DFT results

## the reaction Mo(cyclo[CCHCHCHCH])(CH2CHCH2)(CO)2* → Mo(CH2CHCH2)(CO)2* + cyclo[CCHCHCHCH]* on Mo(111)
optB88-vdW//rev-vdW-DF2 results
remark: the same calculation in rev-vdW-DF2 missed its lab check; the saddle has no imaginary mode on a rigid slab; the barrier may be far too high, as the path may not begin at the reactant's lowest pose
activation barrier from the adsorbed reactant: 0.36 eV

## PF(a) → F(a) + P(a) dissociation step on the Co(0001) facet
r2SCAN+rVV10//rev-vdW-DF2 results
remark: the same calculation in rev-vdW-DF2 missed its lab check
activation barrier from the adsorbed reactant: 0.78 eV

## α-cristobalite SiO<sub>2</sub> (101) with silanol number α<sub>OH</sub> = 4.9 nm⁻² (single silanols), C atom (in C2H6O2Si; bonded to 3 H and O; one of 2 alike) of the adsorbed product of the step O-Si(nPr)(OMe)2* + H → O-Si(OMe)2* + C3H8 (earlier: Si(nPr)(OMe)3 binds at O-H and loses OMe as MeOH), coverage 0.61 per nm²
HSE06 ΔSCF on r2SCAN+rVV10 geometries results
remark: its lab check passed, but had no case like this; the product may have lower forms
core-level C 1s binding energy (from the vacuum level of the adsorbate-free surface, calibrated to one measured line): 292.44 eV

## SiO<sub>2</sub> film on the Si(001) substrate in model 4, Si atom (bonded to 1 H at 1.46 Å and 3 O at 1.63 to 1.66 Å; 3.8 Å into the amorphous SiO2 from the interface) in a stack
PBEsol ΔSCF on HSE06 geometries results
remark: atoms' shifts narrowly missed their lab check; one small model of the interface; the frozen core made Si's shifts 12% too large in test molecules; includes this model's interface dipole
core-level Si 2p binding-energy shift (relative to the mean line inside the Si): 3.09 eV
initial-state part of the Si 2p shift (relative to the mean line inside the Si): 0.84 eV
final-state (screening) part of the Si 2p shift (relative to the mean line inside the Si): 2.25 eV

## amorphous HfO<sub>2</sub> with 6.7 OH/nm², reaction O-H* + HfCp2Me2 → O-Hf(C5H5)Me2* + CpH (HfCp2Me2 = bis(cyclopentadienyl)dimethylhafnium) at a full inhibitor layer of aniline (bound by aniline + OH* → C6H6N* + H2O; 4.2 per nm²), less one molecule per cell,, 1.19 nm² cell, gas at 10 Pa
transition-state theory on r2SCAN+rVV10 results
remark: not checked against measurements; a surface atom is drawn up, over an unknown barrier; an unconfirmed saddle; one patch of a glass that a learned potential made; with estimated vibrations
log10 of the net rate per site in s⁻¹, ignoring competing reactions (150 °C): -27.3
log10 of the net rate per site in s⁻¹, ignoring competing reactions (250 °C): -22.6
log10 of the net rate per site in s⁻¹, ignoring competing reactions (350 °C): -19.4

## clean amorphous InGaZnO<sub>4</sub> surface, N atom (bonded to 2 C and Sn, and to In of the surface) of intact adsorbed Sn(NMe2)4, coverage 0.86 per nm²
r2SCAN on r2SCAN+rVV10 geometries results
remark: one small patch, and a learned potential made the glass
Bader charge of N (ground state): -1.22 e
Bader charge of N (with the core hole, counting its charge): -1.19 e
adsorbate's gain of Bader electrons with the core hole (which overstates the charge transfer): 0.28

## the reaction CH3C(C)NC* → CH2C(C)NC* + H* on Co/Si-terminated CoSi(100)
rev-vdW-DF2 results
C-H distance in the transition state (breaking bond): 1.56 Å
magnitude of the transition state's imaginary frequency (rigid slab): 768 cm-1
net Bader charge on the adsorbate in the transition state: -1.92 e
zero-point correction to the forward barrier: -0.14 eV

## wz-AlN with a cation-site Cr concentration of 41.7%, stress-free, one quasi-random Al28Cr20N48 cell
r2SCAN+rVV10 results
remark: an electronic state is unsure
volume per cation site: 21.44 Å³
c/a ratio: 1.512
mean internal parameter u: 0.3982
net spin moment of the cell (from a start with parallel spins): 60 μB